DFT results

Rb2AgNbSe4 [Fddd] / r2SCAN+rVV10 / mh* along a 0.76 m₀ / mh* along b 1.8 m₀ / m*h,∥c 4.0 m₀
Ag₃O₈PtRh₃ [#12] / r2SCAN + SOC / valence-band spin splitting Δv 0.00 meV / valence-band linear Rashba/Dresselhaus spin-splitting coefficient 0.00 eV Å / conduction-band spin splitting 0.00 meV / conduction band spin splitting parameter αc 0.00 eV Å
GaMnSr₂Te₅ [#36] / r2SCAN+rVV10 / computed E_gap 0.00 eV
IrSc₆Zn₅ [#65] / DFT-r2SCAN / stiffness matrix element C44 79.1 GPa / stiffness matrix element C55 75.3 GPa / stiffness matrix element C66 33.1 GPa
AuGa₄Pd [#123] / DFT-r2SCAN / width of the energy range where the principal components of Re ε differ in sign 0.00 eV / average imaginary part of the interband relative permittivity (800–2500 nm) 27
CoMg₁₄O₁₆V [#47] / r2SCAN+U / volume 9.4 Å³ per atom
Ag₅Sn₃Sr₂ [#72] / DFT-r2SCAN / Bader volume averaged over Sr sites 20.8 Å³ / Bader volume averaged over Ag sites 24.5 Å³ / Bader volume averaged over Sn sites 28.3 Å³
MgSc₃ [#123] / DFT-r2SCAN / interband contribution to ε2 at 3 eV 9.1 / interband contribution to ε2 at 5 eV 3.0
As₂GaSc₆Se₃ [#12] / DFT-r2SCAN / reflectance at 450 nm 33 % / reflectance at 550 nm 33 % / reflectance at 633 nm 37 % / reflectance at 650 nm 37 %
F₂N₃OP [#2] / r2SCAN+rVV10 / electron DOS effective mass 13 m₀ / effective density of states in the conduction band at room temperature 1.2e+21 cm^-3 / energy offset of the second conduction band from the first 0.00 eV / effective mass (holes) 8.7 m₀ / mdh* 9.0 m₀ / effective density of states for holes at room temperature 6.8e+20 cm^-3
GaMoO₄ [#109] / r2SCAN+U / electron effective mass m* 3.60 m₀
ScMgRh [Pnma] / DFT-r2SCAN / Bader volume averaged over Sc sites 12.1 Å³ / Bader volume averaged over Mg sites 6.5 Å³ / Bader volume averaged over Rh sites 36.2 Å³
lanthanum aluminate [#140] / DFT-r2SCAN / electron effective mass m* 0.59 m₀
KMgCl3 [P4/mbm] / DFT-r2SCAN / modulus of rigidity 20.0 GPa / Young's modulus 50.5 GPa / Poisson ratio (ν) 0.26 / mass per unit volume 2.33 g/cm^3 / bulk modulus −V(∂P/∂V) 35.2 GPa / AU 0.10; vs experiment: KMgCl3 (phase not stated): density = 2.2 g/cm³
CaMg₂Se₃ [#71] / DFT-r2SCAN / electric field gradient (EFG) Vzz at calcium nuclei -1.03 ×10²¹ V/m² / EFG asymmetry parameter η at the Ca site 0.48 / size of the Ca NMR quadrupolar coupling CQ 1.01 MHz / highest-frequency Ca NQR line 0.212 MHz / electric field gradient (EFG) Vzz at magnesium nuclei 0.54 ×10²¹ V/m² / EFG asymmetry parameter η at the Mg site 0.31
Cu₂HfSSeTe [#12] / DFT-r2SCAN / Cu 3d PDOS per atom integrated over occupied states 9.7 / VBM-referenced center of mass of the occupied Cu 3d partial DOS -2.96 eV / Hf 5d PDOS per atom integrated over occupied states 2.9 / Te 5s PDOS per atom integrated over occupied states 1.7 / VBM-referenced center of mass of the occupied Te 5s partial DOS -12.20 eV / Te 5p PDOS per atom integrated over occupied states 4.6